Calculated properties

VFeGa (I4mm), (110) surface, 10.0 Å film by DFT (r2SCAN) => nearest-neighbor distance averaged over all atoms 2.348 Å, film thickness t from the outermost nuclear positions 8.636 Å, smallest interatomic separation 2.253 Å
rhombohedral intermetallic RuIrNi2Al4 (R-3m, No. 166), (11-20) surface, film 8.3 angstroms in thickness by DFT (r2SCAN) => nearest-neighbor distance averaged over all atoms 2.485 Å, film thickness t from the outermost nuclear positions 6.444 Å, smallest interatomic separation 2.422 Å
orthorhombic samarium rhodium oxide (SmRhO3) (Pnma, No. 62), (100) surface, film 11.4 angstroms in thickness by DFT-PBEsol => nearest-neighbor distance averaged over all atoms 2.052 Å, film thickness t from the outermost nuclear positions 10.54 Å, smallest interatomic separation 1.936 Å
orthorhombic CsI2Br (Pnma, No. 62), (001) surface, film 14.5 angstroms in thickness by DFT (r2SCAN) => nearest-neighbor distance averaged over all atoms 3.047 Å, film thickness t from the outermost nuclear positions 14.68 Å, smallest interatomic separation 2.790 Å